GGA-PBEsol predicts that SnGeSTe (space group R3m) has a shear modulus (VRH average) of 29.19 GPa, a Hill Young's modulus E_H of 72.11 GPa, a C11 of 97.96 GPa, a C12 of 26.18 GPa and a C13 of 30.09 GPa. PET-OMat-S (machine-learned potential) gives In4AlPAs4 (space group R3m) a shear modulus (VRH average) of 28.61 GPa, a Hill Young's modulus E_H of 72.75 GPa, a C11 of 96.05 GPa, a C12 of 34.55 GPa, a C13 of 27.94 GPa and a C33 of 104.8 GPa.